Relaxed structures from a DFT study of these cases:
- a 2-atom Mg cluster on monolayer MoSe2
- a single Mg adatom on monolayer MoSe2
- a 3-atom Mg cluster on monolayer MoSe2
- a 4-atom Mg cluster on monolayer MoSe2
- a 5-atom Mg cluster on monolayer MoSe2
- a 6-atom Mg cluster on monolayer MoSe2

They can include metastable forms and reference structures, such as a clean host or a free molecule. Learned potentials proposed many of the starting structures, and made any amorphous part.

A slab (Mg3Mo16Se32), relaxed in PBEsol:
51
Lattice="13.0708 0 0 6.5354 11.3196 0 0 0 21.5617" pbc="T T F"
Se 1.639 0.936 1.95
Se 4.903 0.941 1.941
Se 8.168 0.941 1.941
Se 11.431 0.936 1.95
Se 3.265 3.782 1.936
Se 6.535 3.777 1.929
Se 9.806 3.782 1.936
Se 13.071 3.784 1.945
Se 4.902 6.608 1.942
Se 8.169 6.608 1.942
Se 11.439 6.622 1.965
Se 14.703 6.622 1.965
Se 6.535 9.425 1.959
Se 9.822 9.42 1.971
Se 13.071 9.414 1.966
Se 16.319 9.42 1.971
Mo 0 -0.001 3.615
Mo 3.28 0.005 3.615
Mo 6.535 0.006 3.6
Mo 9.791 0.005 3.615
Mo 1.637 2.833 3.604
Mo 4.903 2.839 3.595
Mo 8.168 2.839 3.595
Mo 11.434 2.833 3.604
Mo 3.283 5.661 3.606
Mo 6.535 5.656 3.6
Mo 9.788 5.661 3.606
Mo 13.071 5.665 3.616
Mo 4.902 8.475 3.62
Mo 8.169 8.475 3.62
Mo 11.45 8.487 3.651
Mo 14.692 8.487 3.652
Se 1.636 0.95 5.273
Se 4.907 0.966 5.276
Se 8.164 0.966 5.276
Se 11.435 0.95 5.273
Se 3.274 3.768 5.267
Se 6.535 3.773 5.262
Se 9.796 3.769 5.267
Se 13.071 3.76 5.268
Se 4.915 6.586 5.285
Se 8.156 6.586 5.285
Se 11.426 6.573 5.31
Se 14.715 6.573 5.31
Se 6.535 9.433 5.278
Se 9.789 9.44 5.304
Se 16.352 9.44 5.305
Se 13.071 9.461 5.351
Mg 11.41 8.354 7.456
Mg 14.729 8.353 7.458
Mg 13.068 7.905 10.029

A slab (Mg3Mo16Se32), relaxed in rev-vdW-DF2:
51
Lattice="13.2148 0 0 6.6074 11.4444 0 0 0 21.7994" pbc="T T F"
Se 1.656 0.947 1.982
Se 11.559 0.947 1.982
Se 4.957 0.953 1.976
Se 8.258 0.953 1.976
Se 3.303 3.822 1.971
Se 6.607 3.817 1.966
Se 9.911 3.822 1.972
Se 13.215 3.82 1.973
Se 4.956 6.679 1.976
Se 8.258 6.679 1.976
Se 11.56 6.69 1.991
Se 14.869 6.69 1.992
Se 6.607 9.53 1.99
Se 9.925 9.528 1.997
Se 13.215 9.527 1.991
Se 16.505 9.528 1.997
Mo 6.607 0.006 3.645
Mo 1.655 2.863 3.646
Mo 4.957 2.869 3.642
Mo 8.258 2.869 3.642
Mo 11.56 2.863 3.646
Mo 6.607 5.718 3.644
Mo 13.215 5.724 3.646
Mo 3.313 0.004 3.655
Mo 9.901 0.004 3.655
Mo 3.318 5.723 3.651
Mo 9.897 5.723 3.651
Mo 4.955 8.571 3.66
Mo 8.259 8.571 3.659
Mo 11.573 8.583 3.679
Mo 14.856 8.583 3.68
Mo 6.607 11.443 3.657
Se 1.653 0.959 5.324
Se 4.958 0.972 5.328
Se 8.257 0.972 5.328
Se 11.562 0.959 5.324
Se 3.308 3.811 5.321
Se 6.607 3.816 5.317
Se 9.907 3.811 5.321
Se 13.215 3.805 5.313
Se 4.968 6.663 5.335
Se 8.248 6.663 5.335
Se 6.607 9.537 5.33
Se 11.556 6.652 5.352
Se 14.874 6.652 5.352
Se 9.903 9.541 5.35
Se 16.526 9.541 5.351
Se 13.214 9.56 5.384
Mg 11.54 8.423 7.602
Mg 14.881 8.432 7.593
Mg 13.223 6.987 9.882

A slab (Mg4Mo16Se32), relaxed in r2SCAN+rVV10:
52
Lattice="13.2152 0 0 6.6076 11.4447 0 0 0 21.8" pbc="T T F"
Se 8.254 0.951 1.909
Se 4.978 0.946 2.016
Se 11.54 0.94 2.017
Se 1.652 0.952 1.986
Se 3.316 3.812 2.003
Se 6.634 3.806 2.024
Se 9.888 3.801 2.017
Se 13.205 3.809 1.998
Se 4.956 6.676 1.977
Se 8.259 6.678 1.979
Se 11.562 6.677 1.986
Se 14.871 6.688 2.003
Se 6.609 9.536 1.979
Se 9.912 9.537 1.976
Se 13.22 9.561 2.015
Se 16.525 9.565 2.024
Mo 9.902 5.75 3.642
Mo 6.602 5.763 3.646
Mo 4.988 8.558 3.646
Mo 8.261 8.584 3.637
Mo 11.538 8.577 3.642
Mo 6.627 11.422 3.642
Mo 9.893 11.426 3.642
Mo 6.685 0.045 3.664
Mo 9.819 0.056 3.665
Mo 8.262 2.753 3.665
Mo 1.651 2.857 3.651
Mo 4.957 2.862 3.664
Mo 11.56 2.859 3.661
Mo 3.314 5.728 3.657
Mo 13.211 5.724 3.652
Mo 14.869 8.585 3.664
Se 1.652 0.948 5.306
Se 4.954 0.944 5.317
Se 11.566 0.942 5.318
Se 3.3 3.816 5.311
Se 6.619 3.827 5.318
Se 9.903 3.823 5.318
Se 13.217 3.816 5.311
Se 4.955 6.675 5.33
Se 8.259 6.698 5.303
Se 11.558 6.679 5.306
Se 14.867 6.672 5.312
Se 6.626 9.526 5.303
Se 9.897 9.529 5.304
Se 13.206 9.54 5.317
Se 16.535 9.541 5.318
Se 8.254 0.95 5.492
Mg 6.489 1.981 7.434
Mg 10.03 1.974 7.437
Mg 14.871 10.353 7.436
Mg 8.251 0.95 9.502

A slab (Mg4Mo16Se32), relaxed in r2SCAN+rVV10:
52
Lattice="13.2152 0 0 6.6076 11.4447 0 0 0 21.8" pbc="T T F"
Se 1.654 0.945 2.004
Se 8.257 0.945 2.004
Se 11.563 0.942 1.993
Se 4.955 0.951 1.99
Se 3.307 3.811 2
Se 6.605 3.811 2.001
Se 9.909 3.811 1.982
Se 13.217 3.81 1.982
Se 4.957 6.691 1.999
Se 8.27 6.686 1.97
Se 11.563 6.68 1.993
Se 14.856 6.687 1.969
Se 6.604 9.537 1.999
Se 9.903 9.545 2.014
Se 13.223 9.545 2.015
Se 16.522 9.536 1.999
Mo 11.563 2.86 3.639
Mo 6.638 5.742 3.62
Mo 9.91 5.713 3.644
Mo 13.217 5.714 3.643
Mo 16.489 5.743 3.619
Mo 3.309 0.018 3.67
Mo 6.602 0.019 3.67
Mo 4.955 2.834 3.652
Mo 8.28 2.851 3.651
Mo 14.847 2.851 3.651
Mo 8.243 8.565 3.653
Mo 11.563 8.581 3.658
Mo 14.884 8.564 3.653
Mo 18.171 8.611 3.668
Mo 16.526 11.443 3.66
Mo 19.816 11.443 3.661
Se 1.641 0.957 5.325
Se 8.27 0.956 5.325
Se 11.563 0.964 5.319
Se 3.267 3.827 5.321
Se 6.644 3.826 5.324
Se 9.927 3.81 5.308
Se 13.2 3.81 5.307
Se 4.955 6.655 5.349
Se 8.266 6.657 5.324
Se 11.564 6.67 5.304
Se 14.861 6.655 5.324
Se 9.908 9.533 5.312
Se 13.218 9.533 5.312
Se 6.605 9.55 5.348
Se 16.522 9.55 5.348
Se 4.955 0.974 5.363
Mg 4.952 3.087 7.461
Mg 4.959 8.579 7.465
Mg 6.52 5.891 7.604
Mg 16.612 5.894 7.618

A slab (Mg4Mo16Se32), relaxed in r2SCAN+rVV10:
52
Lattice="13.2152 0 0 6.6076 11.4447 0 0 0 21.8" pbc="T T F"
Se 11.564 0.954 1.903
Se 1.623 0.937 2.024
Se 8.288 0.938 2.022
Se 4.955 0.951 1.98
Se 3.288 3.806 1.994
Se 6.622 3.807 1.993
Se 9.941 3.799 2.023
Se 13.186 3.798 2.024
Se 4.956 6.692 1.993
Se 8.261 6.677 1.978
Se 11.563 6.679 1.975
Se 14.865 6.677 1.98
Se 9.914 9.536 1.975
Se 13.212 9.535 1.975
Se 6.608 9.571 2.023
Se 16.519 9.57 2.022
Mo 4.956 2.858 3.647
Mo 6.611 5.724 3.647
Mo 16.516 5.724 3.647
Mo 9.924 5.759 3.644
Mo 13.203 5.759 3.644
Mo 8.297 8.576 3.644
Mo 11.563 8.584 3.637
Mo 14.832 8.576 3.644
Mo 9.937 11.416 3.644
Mo 13.191 11.418 3.644
Mo 10.011 0.058 3.67
Mo 13.112 0.061 3.671
Mo 11.565 2.742 3.671
Mo 8.266 2.857 3.659
Mo 14.86 2.857 3.66
Mo 18.17 8.591 3.659
Se 1.672 0.941 5.317
Se 8.24 0.94 5.314
Se 4.956 0.953 5.308
Se 3.308 3.817 5.304
Se 6.603 3.818 5.304
Se 9.914 3.839 5.314
Se 13.214 3.839 5.317
Se 4.956 6.671 5.304
Se 8.26 6.677 5.307
Se 11.563 6.696 5.311
Se 14.867 6.676 5.308
Se 6.63 9.527 5.314
Se 9.929 9.527 5.311
Se 13.197 9.527 5.31
Se 16.497 9.527 5.314
Se 11.563 0.954 5.565
Mg 11.558 3.058 7.366
Mg 6.776 11.342 7.366
Mg 16.352 11.348 7.375
Mg 11.571 0.958 9.353

A slab (Mg4Mo16Se32), relaxed in PBEsol:
52
Lattice="13.0708 0 0 6.5354 11.3196 0 0 0 21.5617" pbc="T T F"
Se 4.902 0.945 1.946
Se 9.799 3.769 1.938
Se 13.075 3.768 1.937
Se 8.178 6.613 1.927
Se 11.437 6.606 1.945
Se 14.696 6.613 1.927
Se 6.531 9.431 1.95
Se 1.636 0.937 1.96
Se 8.167 0.937 1.96
Se 11.437 0.93 1.951
Se 3.272 3.768 1.953
Se 6.531 3.768 1.954
Se 4.902 6.618 1.955
Se 9.795 9.441 1.964
Se 13.079 9.441 1.964
Se 16.343 9.431 1.95
Mo 3.274 0.016 3.628
Mo 6.53 0.016 3.627
Mo 4.901 2.812 3.617
Mo 8.183 2.825 3.615
Mo 11.437 2.831 3.601
Mo 14.691 2.825 3.614
Mo 6.561 5.674 3.584
Mo 9.801 5.651 3.603
Mo 13.073 5.651 3.603
Mo 16.312 5.674 3.584
Mo 8.153 8.476 3.611
Mo 11.437 8.487 3.614
Mo 14.72 8.476 3.611
Mo 17.973 8.515 3.629
Mo 16.344 11.313 3.62
Mo 19.601 11.313 3.621
Se 1.626 0.946 5.29
Se 8.178 0.946 5.29
Se 4.902 0.962 5.321
Se 11.437 0.95 5.284
Se 3.236 3.788 5.296
Se 6.566 3.787 5.296
Se 9.817 3.771 5.277
Se 13.057 3.771 5.277
Se 4.901 6.582 5.304
Se 8.173 6.584 5.287
Se 11.437 6.598 5.268
Se 14.701 6.584 5.287
Se 6.534 9.442 5.314
Se 9.802 9.428 5.275
Se 13.072 9.428 5.275
Se 16.34 9.442 5.314
Mg 4.901 2.995 7.5
Mg 17.972 8.5 7.494
Mg 6.466 5.8 7.607
Mg 16.413 5.802 7.612

A slab (Mg4Mo16Se32), relaxed in rev-vdW-DF2:
52
Lattice="13.2148 0 0 6.6074 11.4444 0 0 0 21.7994" pbc="T T F"
Se 1.652 0.949 1.989
Se 8.259 0.948 1.989
Se 11.563 0.944 1.981
Se 4.956 0.954 1.977
Se 3.305 3.812 1.984
Se 6.606 3.812 1.984
Se 9.909 3.81 1.971
Se 13.217 3.81 1.971
Se 4.955 6.688 1.985
Se 8.266 6.682 1.963
Se 11.563 6.677 1.978
Se 14.86 6.682 1.963
Se 6.604 9.537 1.982
Se 9.907 9.543 1.991
Se 13.219 9.543 1.991
Se 16.522 9.537 1.982
Mo 11.563 2.861 3.644
Mo 6.627 5.734 3.63
Mo 9.911 5.713 3.646
Mo 13.215 5.713 3.646
Mo 16.499 5.734 3.631
Mo 8.249 8.573 3.648
Mo 14.877 8.574 3.648
Mo 3.307 0.012 3.664
Mo 6.604 0.012 3.665
Mo 4.956 2.846 3.653
Mo 8.274 2.854 3.655
Mo 14.852 2.855 3.656
Mo 11.563 8.581 3.655
Mo 18.17 8.605 3.666
Mo 16.524 11.442 3.661
Mo 19.817 11.442 3.661
Se 1.645 0.954 5.34
Se 8.266 0.954 5.34
Se 11.563 0.962 5.335
Se 3.281 3.822 5.34
Se 6.63 3.823 5.34
Se 9.924 3.811 5.328
Se 13.202 3.811 5.328
Se 8.265 6.663 5.333
Se 11.563 6.672 5.322
Se 14.861 6.663 5.333
Se 9.91 9.534 5.327
Se 13.216 9.534 5.327
Se 4.956 0.968 5.358
Se 4.956 6.662 5.358
Se 6.606 9.545 5.354
Se 16.52 9.544 5.354
Mg 4.958 3.036 7.672
Mg 6.552 5.89 7.738
Mg 16.574 5.888 7.737
Mg 18.17 8.633 7.671

A slab (Mg4Mo16Se32), relaxed in PBEsol:
52
Lattice="13.0708 0 0 6.5354 11.3196 0 0 0 21.5617" pbc="T T F"
Se 4.901 0.944 1.942
Se 11.437 0.943 1.94
Se 8.169 6.603 1.941
Se 11.437 6.603 1.931
Se 14.705 6.603 1.942
Se 9.803 9.433 1.931
Se 13.071 9.433 1.931
Se 1.621 0.941 1.96
Se 8.182 0.941 1.96
Se 3.257 3.767 1.96
Se 6.546 3.767 1.959
Se 9.812 3.763 1.96
Se 13.062 3.763 1.96
Se 4.901 6.615 1.959
Se 6.531 9.445 1.96
Se 16.343 9.445 1.96
Mo 9.816 0.007 3.625
Mo 13.058 0.008 3.624
Mo 4.902 2.825 3.616
Mo 8.18 2.824 3.627
Mo 11.437 2.815 3.624
Mo 14.694 2.824 3.627
Mo 6.54 5.662 3.616
Mo 9.813 5.674 3.601
Mo 13.061 5.675 3.601
Mo 16.334 5.662 3.616
Mo 8.187 8.491 3.601
Mo 11.437 8.49 3.593
Mo 14.687 8.491 3.601
Mo 17.972 8.502 3.627
Mo 9.811 11.304 3.601
Mo 13.063 11.304 3.601
Se 1.654 0.932 5.302
Se 4.901 0.934 5.272
Se 8.149 0.932 5.302
Se 11.437 0.944 5.345
Se 3.272 3.776 5.279
Se 6.531 3.776 5.279
Se 9.803 3.796 5.301
Se 13.071 3.796 5.302
Se 4.902 6.598 5.279
Se 8.177 6.608 5.271
Se 11.437 6.621 5.272
Se 14.696 6.608 5.272
Se 6.555 9.422 5.301
Se 9.819 9.424 5.272
Se 13.055 9.424 5.272
Se 16.319 9.421 5.302
Mg 9.806 0.002 7.494
Mg 13.066 0.004 7.501
Mg 11.438 2.823 7.501
Mg 11.43 0.939 9.862

A slab (Mg4Mo16Se32), relaxed in rev-vdW-DF2:
52
Lattice="13.2148 0 0 6.6074 11.4444 0 0 0 21.7994" pbc="T T F"
Se 1.64 0.95 1.991
Se 8.271 0.95 1.99
Se 4.955 0.954 1.973
Se 11.563 0.954 1.972
Se 3.295 3.81 1.988
Se 6.616 3.81 1.988
Se 9.921 3.807 1.99
Se 13.205 3.806 1.99
Se 4.956 6.686 1.988
Se 8.259 6.676 1.973
Se 11.563 6.677 1.962
Se 14.867 6.676 1.973
Se 6.605 9.549 1.99
Se 9.912 9.536 1.962
Se 13.213 9.536 1.962
Se 16.521 9.549 1.99
Mo 9.92 5.738 3.642
Mo 13.206 5.738 3.642
Mo 8.278 8.583 3.642
Mo 11.563 8.583 3.636
Mo 14.849 8.584 3.641
Mo 9.92 11.428 3.642
Mo 13.206 11.429 3.642
Mo 9.926 0.009 3.665
Mo 13.2 0.009 3.665
Mo 11.563 2.844 3.665
Mo 4.956 2.856 3.655
Mo 8.268 2.856 3.663
Mo 14.858 2.856 3.663
Mo 6.612 5.724 3.656
Mo 16.515 5.724 3.655
Mo 18.17 8.593 3.663
Se 1.671 0.945 5.348
Se 4.956 0.946 5.322
Se 8.239 0.945 5.348
Se 3.307 3.817 5.328
Se 6.604 3.817 5.328
Se 9.909 3.836 5.348
Se 13.217 3.836 5.348
Se 4.955 6.672 5.328
Se 8.266 6.68 5.322
Se 11.563 6.692 5.323
Se 14.86 6.68 5.322
Se 6.625 9.524 5.348
Se 9.925 9.529 5.323
Se 13.2 9.529 5.323
Se 16.501 9.524 5.348
Se 11.563 0.954 5.402
Mg 11.564 2.873 7.595
Mg 6.619 11.439 7.595
Mg 16.507 11.437 7.59
Mg 11.556 0.95 9.962

A slab (Mg5Mo16Se32), relaxed in r2SCAN+rVV10:
53
Lattice="13.2152 0 0 6.6076 11.4447 0 0 0 21.8" pbc="T T F"
Se 1.644 0.962 1.998
Se 4.978 0.967 1.973
Se 8.267 0.954 1.998
Se 11.556 0.958 1.988
Se 3.302 3.814 1.976
Se 6.612 3.821 1.998
Se 9.925 3.822 2.027
Se 13.215 3.819 2.011
Se 4.952 6.669 1.996
Se 8.26 6.668 1.988
Se 11.567 6.674 2.011
Se 14.862 6.673 2.011
Se 6.604 9.535 1.989
Se 9.915 9.526 1.998
Se 13.214 9.536 1.976
Se 16.511 9.537 1.996
Mo 3.329 0.014 3.615
Mo 13.186 0.008 3.645
Mo 4.941 2.872 3.64
Mo 8.252 8.554 3.645
Mo 18.157 8.576 3.645
Mo 13.217 11.426 3.641
Mo 11.583 2.834 3.671
Mo 1.669 2.88 3.655
Mo 8.252 2.857 3.657
Mo 3.303 5.705 3.652
Mo 6.608 5.727 3.656
Mo 13.212 5.721 3.666
Mo 9.898 5.753 3.67
Mo 11.588 8.589 3.655
Mo 14.852 8.591 3.652
Mo 16.523 11.443 3.657
Se 1.681 0.928 5.33
Se 8.254 0.948 5.309
Se 11.57 0.944 5.348
Se 4.952 0.952 5.314
Se 3.309 3.796 5.341
Se 6.599 3.813 5.308
Se 9.912 3.816 5.31
Se 13.232 3.805 5.336
Se 4.945 6.673 5.31
Se 8.254 6.687 5.348
Se 11.563 6.696 5.336
Se 14.875 6.681 5.317
Se 6.603 9.535 5.295
Se 16.512 9.53 5.31
Se 9.904 9.575 5.33
Se 13.201 9.551 5.342
Mg 13.31 1.814 7.617
Mg 9.87 7.752 7.616
Mg 3.116 1.706 7.683
Mg 8.108 10.402 7.702
Mg 11.299 10.415 7.68

A slab (Mg5Mo16Se32), relaxed in r2SCAN+rVV10:
53
Lattice="13.2152 0 0 6.6076 11.4447 0 0 0 21.8" pbc="T T F"
Se 8.217 0.941 1.882
Se 4.96 0.949 2.001
Se 11.553 0.939 2.022
Se 1.653 0.957 2.002
Se 3.297 3.816 2.002
Se 6.638 3.816 2.025
Se 9.892 3.815 2.009
Se 13.204 3.812 1.991
Se 4.952 6.678 1.975
Se 8.268 6.678 2.002
Se 11.566 6.673 1.993
Se 14.867 6.681 1.991
Se 6.619 9.534 2.003
Se 9.914 9.536 1.984
Se 13.216 9.546 1.994
Se 16.543 9.563 2.032
Mo 9.762 0.097 3.634
Mo 8.287 2.73 3.642
Mo 4.95 2.857 3.649
Mo 11.557 2.888 3.65
Mo 11.556 8.586 3.648
Mo 14.848 8.579 3.646
Mo 6.646 0.016 3.653
Mo 14.851 2.862 3.658
Mo 9.918 5.749 3.664
Mo 13.213 5.73 3.652
Mo 16.523 5.735 3.654
Mo 6.591 5.766 3.66
Mo 5.004 8.536 3.667
Mo 8.283 8.585 3.657
Mo 6.651 11.416 3.66
Mo 9.914 11.425 3.653
Se 11.559 0.946 5.303
Se 1.679 0.954 5.333
Se 4.962 0.953 5.3
Se 3.31 3.821 5.302
Se 6.633 3.805 5.272
Se 9.898 3.837 5.35
Se 13.21 3.839 5.333
Se 8.264 6.678 5.318
Se 11.57 6.689 5.318
Se 14.867 6.686 5.307
Se 6.638 9.511 5.331
Se 9.93 9.531 5.325
Se 13.21 9.533 5.305
Se 16.512 9.551 5.283
Se 8.218 0.934 5.445
Se 4.944 6.656 5.354
Mg 11.544 2.824 7.327
Mg 0.028 0.005 7.434
Mg 16.551 11.413 7.36
Mg 12.731 1.762 9.906
Mg 17.924 10.741 9.919

A slab (Mg5Mo16Se32), relaxed in r2SCAN+rVV10:
53
Lattice="13.2152 0 0 6.6076 11.4447 0 0 0 21.8" pbc="T T F"
Se 9.893 3.813 1.934
Se 1.661 0.956 2.001
Se 4.959 0.951 1.981
Se 8.263 0.958 1.988
Se 11.572 0.96 2.005
Se 3.295 3.819 2.009
Se 6.611 3.814 1.992
Se 13.206 3.812 2.007
Se 4.95 6.677 2.003
Se 8.278 6.674 2.014
Se 11.559 6.674 2.01
Se 14.859 6.669 2.007
Se 6.609 9.542 1.997
Se 9.919 9.54 1.999
Se 13.214 9.536 1.985
Se 16.519 9.541 1.994
Mo 6.604 -0.001 3.64
Mo 9.898 0 3.65
Mo 4.964 2.841 3.64
Mo 8.28 2.867 3.645
Mo 11.479 2.896 3.631
Mo 14.857 8.598 3.646
Mo 3.323 0.002 3.654
Mo 1.658 2.837 3.656
Mo 6.603 5.718 3.652
Mo 9.931 5.659 3.651
Mo 13.204 5.732 3.663
Mo 16.516 5.727 3.668
Mo 8.26 8.604 3.659
Mo 11.57 8.603 3.657
Mo 18.171 8.588 3.659
Mo 6.635 11.436 3.658
Se 1.676 0.932 5.342
Se 4.976 0.948 5.313
Se 8.251 0.952 5.307
Se 11.55 0.956 5.325
Se 3.326 3.807 5.317
Se 6.611 3.81 5.301
Se 13.194 3.805 5.332
Se 4.966 6.682 5.318
Se 8.268 6.67 5.295
Se 14.866 6.701 5.329
Se 6.606 9.531 5.325
Se 9.917 9.542 5.316
Se 16.514 9.543 5.307
Se 13.217 9.556 5.315
Se 9.894 3.792 5.386
Se 11.555 6.698 5.355
Mg 11.568 2.876 7.392
Mg 13.256 5.708 7.442
Mg 14.891 2.952 7.455
Mg 15.562 5.183 9.489
Mg 13.079 3.681 9.848

A slab (Mg5Mo16Se32), relaxed in r2SCAN+rVV10:
53
Lattice="13.2152 0 0 6.6076 11.4447 0 0 0 21.8" pbc="T T F"
Se 1.649 0.945 1.987
Se 4.96 0.925 1.968
Se 8.259 0.949 2.022
Se 11.552 0.947 2.007
Se 3.306 3.816 1.983
Se 6.616 3.802 1.992
Se 9.909 3.809 1.986
Se 13.207 3.817 1.988
Se 4.948 6.69 1.992
Se 8.288 6.692 1.955
Se 11.564 6.676 2.005
Se 14.845 6.694 1.968
Se 6.601 9.539 1.986
Se 9.912 9.538 2.005
Se 13.231 9.546 2.032
Se 16.515 9.539 2.022
Mo 4.956 2.798 3.621
Mo 14.849 2.85 3.633
Mo 9.896 5.712 3.644
Mo 6.656 5.751 3.593
Mo 16.465 5.754 3.621
Mo 8.243 8.575 3.644
Mo 3.306 0.012 3.655
Mo 6.588 0.03 3.676
Mo 9.918 0.004 3.68
Mo 8.288 2.86 3.666
Mo 11.559 2.863 3.653
Mo 13.227 5.718 3.656
Mo 11.562 8.583 3.662
Mo 14.883 8.551 3.676
Mo 18.184 8.609 3.666
Mo 6.607 11.44 3.653
Se 1.646 0.96 5.312
Se 11.578 0.962 5.327
Se 3.291 3.807 5.275
Se 6.59 3.847 5.317
Se 9.924 3.817 5.341
Se 13.218 3.807 5.312
Se 4.975 6.645 5.317
Se 8.251 6.671 5.33
Se 11.56 6.67 5.305
Se 6.616 9.547 5.341
Se 9.905 9.537 5.305
Se 13.214 9.537 5.319
Se 4.935 0.971 5.36
Se 8.268 0.964 5.359
Se 14.872 6.649 5.36
Se 16.532 9.539 5.359
Mg 8.206 2.953 7.456
Mg 5.011 8.495 7.455
Mg 5.159 3.074 7.625
Mg 3.589 5.8 7.629
Mg 6.758 5.809 7.607

A slab (Mg5Mo16Se32), relaxed in r2SCAN+rVV10:
53
Lattice="13.2152 0 0 6.6076 11.4447 0 0 0 21.8" pbc="T T F"
Se 1.658 0.951 1.995
Se 4.957 0.951 1.98
Se 8.262 0.955 1.991
Se 11.558 0.953 1.982
Se 3.293 3.815 2.01
Se 6.611 3.813 1.993
Se 9.906 3.811 1.976
Se 13.21 3.812 2.001
Se 4.952 6.674 1.995
Se 8.271 6.669 2.007
Se 11.563 6.68 2
Se 14.862 6.667 2.011
Se 6.607 9.55 2.007
Se 9.918 9.541 1.998
Se 13.214 9.54 1.98
Se 16.519 9.542 1.994
Mo 4.967 2.841 3.642
Mo 11.526 2.845 3.637
Mo 14.855 8.604 3.643
Mo 13.21 11.442 3.641
Mo 3.323 0.007 3.654
Mo 9.905 0.006 3.653
Mo 13.218 0.032 3.65
Mo 1.649 2.829 3.656
Mo 8.264 2.854 3.651
Mo 3.316 5.73 3.668
Mo 6.599 5.719 3.656
Mo 9.937 5.702 3.651
Mo 13.191 5.734 3.659
Mo 8.268 8.588 3.654
Mo 11.579 8.599 3.654
Mo 18.164 8.578 3.657
Se 4.973 0.949 5.316
Se 8.248 0.948 5.315
Se 3.324 3.803 5.315
Se 6.608 3.81 5.307
Se 13.198 3.804 5.328
Se 4.967 6.682 5.329
Se 8.263 6.671 5.3
Se 14.869 6.7 5.319
Se 6.606 9.544 5.301
Se 9.918 9.541 5.308
Se 16.515 9.54 5.308
Se 13.22 9.555 5.318
Se 1.673 0.934 5.356
Se 11.54 0.956 5.355
Se 9.9 3.792 5.358
Se 11.556 6.704 5.355
Mg 11.583 2.878 7.403
Mg 13.248 5.734 7.44
Mg 14.891 2.921 7.455
Mg 15.616 5.218 9.394
Mg 13.096 3.782 9.858

A slab (Mg5Mo16Se32), relaxed in r2SCAN+rVV10:
53
Lattice="13.2152 0 0 6.6076 11.4447 0 0 0 21.8" pbc="T T F"
Se 8.224 0.936 1.91
Se 4.958 0.947 1.999
Se 1.65 0.955 2.004
Se 11.556 0.95 2.017
Se 3.297 3.814 1.996
Se 6.637 3.804 2.017
Se 9.902 3.822 1.995
Se 13.208 3.816 1.991
Se 4.953 6.681 1.989
Se 8.266 6.678 1.999
Se 11.565 6.674 1.992
Se 14.865 6.681 1.992
Se 6.612 9.534 2.005
Se 9.914 9.536 1.984
Se 13.214 9.542 1.993
Se 16.529 9.559 2.021
Mo 9.794 0.07 3.636
Mo 8.303 2.756 3.633
Mo 4.948 2.857 3.648
Mo 11.552 2.9 3.648
Mo 11.557 8.585 3.648
Mo 14.848 8.583 3.65
Mo 6.634 0.004 3.656
Mo 14.858 2.862 3.657
Mo 6.604 5.746 3.655
Mo 9.919 5.743 3.663
Mo 13.211 5.732 3.653
Mo 16.517 5.727 3.654
Mo 4.982 8.565 3.666
Mo 8.281 8.586 3.655
Mo 6.64 11.421 3.662
Mo 9.913 11.425 3.653
Se 1.676 0.954 5.332
Se 4.959 0.954 5.302
Se 11.561 0.956 5.317
Se 3.311 3.82 5.308
Se 6.637 3.795 5.27
Se 13.212 3.839 5.334
Se 4.95 6.66 5.331
Se 8.261 6.678 5.313
Se 11.569 6.688 5.321
Se 14.867 6.682 5.309
Se 6.631 9.511 5.332
Se 9.927 9.53 5.325
Se 13.206 9.532 5.313
Se 16.501 9.552 5.303
Se 8.226 0.928 5.421
Se 9.911 3.843 5.363
Mg 11.538 2.857 7.335
Mg 16.566 11.424 7.374
Mg 6.619 11.425 7.457
Mg 12.701 1.781 9.891
Mg 17.893 10.769 9.973

A slab (Mg5Mo16Se32), relaxed in PBEsol:
53
Lattice="13.0708 0 0 6.5354 11.3196 0 0 0 21.5617" pbc="T T F"
Se 1.633 0.936 1.944
Se 4.905 0.924 1.929
Se 3.27 3.775 1.94
Se 6.543 3.758 1.949
Se 9.798 3.767 1.941
Se 13.064 3.776 1.944
Se 4.893 6.617 1.949
Se 8.194 6.617 1.914
Se 14.689 6.616 1.929
Se 6.527 9.431 1.941
Se 8.172 0.941 1.971
Se 11.424 0.936 1.96
Se 11.439 6.603 1.956
Se 9.804 9.435 1.956
Se 13.083 9.44 1.976
Se 16.338 9.437 1.971
Mo 3.269 0.012 3.617
Mo 6.522 0.026 3.628
Mo 9.808 0.003 3.64
Mo 4.897 2.787 3.59
Mo 8.193 2.827 3.628
Mo 11.431 2.832 3.612
Mo 14.69 2.822 3.599
Mo 6.576 5.683 3.562
Mo 9.788 5.65 3.603
Mo 13.082 5.655 3.616
Mo 16.299 5.677 3.59
Mo 8.154 8.482 3.603
Mo 11.436 8.489 3.618
Mo 14.721 8.465 3.628
Mo 17.981 8.512 3.628
Mo 6.534 11.314 3.611
Se 1.627 0.947 5.278
Se 4.886 0.96 5.317
Se 8.173 0.952 5.321
Se 11.451 0.951 5.293
Se 3.254 3.765 5.262
Se 6.519 3.806 5.283
Se 9.816 3.777 5.303
Se 13.07 3.765 5.278
Se 4.922 6.572 5.283
Se 8.161 6.598 5.294
Se 11.433 6.599 5.27
Se 14.711 6.582 5.317
Se 6.545 9.442 5.303
Se 9.797 9.431 5.27
Se 13.071 9.433 5.279
Se 16.347 9.432 5.321
Mg 8.129 2.903 7.482
Mg 4.945 8.42 7.482
Mg 5.063 2.973 7.605
Mg 3.472 5.73 7.606
Mg 6.648 5.725 7.621
